When Ca2BiO2(AsO4) (No. 36) is calculated with HSE06 hybrid DFT, the theoretical band gap is 4.55 eV.